DFT results

Within HSE, a (10-10)-oriented surface of wurtzite boron monophosphide (slab thickness = 8.3 Å) is found to have an E_vac − E_CBM of 4.14 eV.

Within MEAM (force field), NiFe [Pm-3m] (remark: doubtful: the cell and its end members may not have kept one structure) is found to have a mixing energy relative to Fe and Ni in the Im-3m structure of -65.76 meV atom⁻¹.

Within DFT-LDA, a neutral vacancy on the Ti sublattice (VTi) (next to 4 Ni, 2 Pt, 5 Si and 4 Ti) in NiPtTi2Si2 [Pmc2_1] (24-atom supercell, elemental reference states) (remark: doubtful: it includes the strain energy of another functional's geometry) is found to have a ΔE_f of 3.85 eV.

Within GGA-PBEsol, a (100)-oriented surface of ordered Ga0.5Al0.5 [C2/m] (slab thickness = 9.5 Å) (remark: doubtful) is found to have a DOS within ~0.2 eV of E_F of 0.449 states/eV per atom.

Zn2CdMgO4 [Amm2] was studied in GGA-PBEsol, where its heat of formation equals -1.60 eV/atom.

A (11-20)-oriented surface of Al2NbTi3C2 [P3m1] (slab thickness = 4.6 Å) was studied in r²SCAN, where its DOS within ~0.2 eV of E_F equals 0.679 states/eV per atom.

A Fe-on-Mn substitution (FeMn) in MnCrSb2 [Pnnm] (1 in every 8 substituted) was studied in r²SCAN, where its lattice constant a equals 5.948 Å, its lattice constant b equals 7.024 Å, its c-axis lattice parameter equals 4.081 Å, its average distance from the dopant site to its 8 nearest neighbors equals 2.790 Å and its relative change in volume per atom equals -0.842 %.

Within GGA-PBE, a (010)-oriented surface of ZnPtCa2 [Amm2] (slab thickness = 6.3 Å) is found to have a DOS within ~0.2 eV of E_F of 0.455 states/eV per atom.

Within MACE-MPA-0 (machine-learned potential), a neutral vacancy on the Pb sublattice (VPb) (site 5 of 5) in CdPb5S5Te [P1] (24-atom supercell, elemental reference states) is found to have a ΔE_f of 1.61 eV.

NbTa5N3 [Cm] was studied in PET-MAD-S 1.6 (machine-learned potential), where its heat of formation equals -1.06 eV/atom.

Within HSEsol, a S-on-P substitution (SP) (site 1 of 3) in ordered AlP0.5As0.5 [Pm] (doped with 16.7% sulfur) is found to have a calculated max. energy gap near E_F of 1.741 eV and a calculated energy gap between occupied and unoccupied states of 0.000 eV.

W2NbTaSe8 [Pmm2] was studied in r2SCAN+D3(BJ), where its V/N equals 21.3 Å^3/atom.

ordered Hf2Al0.75Ga0.25 [P422] was studied in AM05 (remark: doubtful: it includes the strain energy of another functional's geometry), where its formation energy referenced to the I4/mcm phases of Hf2Ga and Hf2Al equals -1.427 meV atom⁻¹.

A sheet of InGaSSe [R3m] (3 layers) was studied in PBE+D3(BJ) (remark: doubtful), where its IP equals 6.13 eV.

Within r2SCAN+rVV10, a free-standing 2D crystal of tungstenite (tungsten(IV) sulfide) [P6_3/mmc] (layer count 3) is found to have an energy of cleavage of 0.40 J m⁻².

A (110)-oriented surface of CsCl-type caesium bromide (slab thickness = 12.0 Å) was studied in SCAN, where its E_vac − E_CBM equals 0.75 eV.